[DFT-r2SCAN] tetradymite-type Bi₂Te₂Se: computed largest gap near E_F = 0.544 eV, computed E_LUMO − E_HOMO = 0.544 eV; vs experimental value: band gap 0.3 eV (n-type)
[PET-MAD-S 1.6 (machine-learned potential)] cubic GaAgZr₆ in Pm-3, cubic: mean atomic volume = 21.1 Å³ per atom
[DFT-r2SCAN] monoclinic Al₃InP₂SbAs in Cm, monoclinic: effective mass of electrons = 0.17 m0
[SCAN+rVV10] rhombohedral CdRb₂K₂P₂ in R3m, rhombohedral: excess enthalpy over a mechanical mixture of R-3m Rb₄CdP₂ and R-3m K₄CdP₂ = 6.917 meV per atom
[HSEsol] (100) tetragonal AuMgBa surface in P4/nmm, tetragonal, 13.4 Å slab (remark: doubtful: it includes the strain energy of another functional's geometry): surface formation energy = 0.67 J/m²
[DFT-r2SCAN] Ti3Cr2C2N3 in R-3m, neutral C vacancy, 40-atom cell: avg. 1NN radial relaxation around the defect (+ outward, − inward) = 0.068 Å, largest displacement magnitude among host-lattice atoms = 0.114 Å
[DFT-PBEsol] (010) monoclinic Cd₂Mg₂S₃Se surface in Cm, monoclinic, 10.3 Å slab: ionization potential (IP) = 6.08 eV
[RPA@r2SCAN] tetragonal PtNiTi₂Ge₂ in P-4m2, tetragonal: excess enthalpy over a mechanical mixture of F-43m TiPtGe and F-43m TiNiGe = 15.62 meV per atom
[MACE-MPA-0 (machine-learned potential)] triclinic Be₄SiGe₃P₂Sb₂As₄ in P1, triclinic: highest Γ-point phonon frequency of the simulation cell = 546.8 cm⁻¹, excess enthalpy over a mechanical mixture of P1 Be₂Ge₂PSbAs₂ and P1 Be₂Si₂PSbAs₂ = -0.405 meV per atom
[DFT-HSE06] (10-10) rhombohedral ZnNi₂PdSc₄ surface in R-3m, rhombohedral, 3.9 Å slab: work function = 2.91 eV
[r2SCAN+rVV10] tetragonal SnMnAg₂S₄ in I-42m, tetragonal, Co substituting for Ag, substitution level 1/8: net spin magnetization integrated over the cell = 22.03 μB, largest on-site spin moment = 4.298 μB
[HSEsol] wadsleyite (Mg2SiO4) in Imma, Bi substituting for Si, 1 in 4: computed largest gap near E_F = 3.026 eV, computed E_LUMO − E_HOMO = 1.104 eV, net spin magnetization integrated over the cell = 1 μB, largest on-site spin moment = 0.264 μB; vs experimental value: undoped Mg2SiO4 (forsterite, Pnma): band gap 8.4 eV (single crystal)
[r2SCAN+SOC] cubic InZr₃B in Pm-3m, cubic, C substituting for B, 25% C-doped: mean density of states in a window of roughly ±0.4 eV centred on E_F = 0.511 states/eV per atom
[DFT-HSE06] YNp3Sb4 in Pm-3m: mean atomic volume = 31.6 Å³ per atom
[DFT-r2SCAN] monoclinic Sn₄V₆Zr in C2/m, monoclinic, neutral vanadium-on-Sn antisite (10-fold site), 33 atoms/cell: mean density of states in a window of roughly ±0.4 eV centred on E_F = 0.678 states/eV per atom
[DFT-PBEsol] cubic Lu₂BaO₄ in Fd-3m, cubic: computed largest gap near E_F = 2.790 eV, computed E_LUMO − E_HOMO = 2.790 eV